Crystal, Space group, System, Functional, Remark, Result
MgTi2O5, Cmc21, -, r2SCAN meta-GGA, signs depend on the cell's orientation, ionic contribution to the Pockels coefficient r33 -8.74 pm/V; ionic contribution to the Pockels coefficient r13 -6.05 pm/V; ionic contribution to the Pockels coefficient r42 -0.51 pm/V; ionic contribution to the Pockels coefficient r51 0.12 pm/V; ionic contribution to the Pockels coefficient r23 -0.09 pm/V
Nb2NiSe2S4, C2/m, -, r²SCAN+rVV10, -, "root mean square displacement (RMSD) of Ni along the crystallographic a axis at 298 K 0.104 angstrom; Ni rms displacement from equilibrium along b, ⟨u_b²⟩^(1/2), at 298 K 0.104 angstrom; root-mean-square displacement of nickel along the c axis at 298 K 0.088 angstrom; root mean square displacement (RMSD) of Nb along the crystallographic a axis at 298 K 0.100 angstrom; Nb rms displacement from equilibrium along b, ⟨u_b²⟩^(1/2), at 298 K 0.073 angstrom; root-mean-square displacement of niobium along the c axis at 298 K 0.082 angstrom"
MgCdSi2P4, I-4, -, r2SCAN meta-GGA, -, root-mean-square displacement of Mg along one axis at 298 K 0.106 angstrom; root-mean-square displacement of Cd along one axis at 298 K 0.108 angstrom; root-mean-square displacement of Si along one axis at 298 K 0.082 angstrom; root-mean-square displacement of P along one axis at 298 K 0.087 angstrom
rock salt PbSe, -, electron transport, HSE06 + SOC, -, thermopower at 600 K for a doping level of 1e+18 cm⁻³ -88 μV/K; thermopower at 600 K for a doping level of 1e+19 cm⁻³ -188 μV/K; thermopower at 600 K for a doping level of 1e+20 cm⁻³ -93 μV/K